HF in the presence of trifluoroacetic acid (TFA) at 120 °C and 10000 Pa was studied in B3LYP-D3(BJ) (remark: the pressure is the additive's, beside 1,000 Pa of HF), where its helper's saddle energy on nitride equals -0.45 eV and its helper's saddle energy on oxide equals 0.26 eV.